compound	space group	theory	remark	net moment [μB/atom]
HfZrI8	P2	r²SCAN	-	0.0
HoPt8	I4/mmm	r²SCAN	4f moments left out	0.0
triclinic Na3Ga3SiSe8	P-1, no. 2	r²SCAN+rVV10	-	0.0
rocksalt MgSe	Fm-3m, no. 225	r²SCAN+rVV10	-	0.0
orthorhombic Pd22Se3	C222, no. 21	r²SCAN	the magnetic order is undecided	0.2
tetragonal Pt2ZnAl2Si	I-42d, no. 122	PBEsol	-	0.0
orthorhombic CaPtIn2	Cmcm, no. 63	r²SCAN	-	0.0
triclinic Rb4La4Ta6ReSbO28	P1, no. 1	r²SCANh	-	0.0
rhombohedral Ir2Te3	R-3c, no. 167	r²SCAN	-	0.0
Na3Ge3SbSi2O14	P321	r²SCAN	-	0.0
cubic Ti3Cr3O	Fd-3m, no. 227	PBEsol	-	0.0
ScSbSe3	Fddd	r²SCAN+rVV10	-	0.0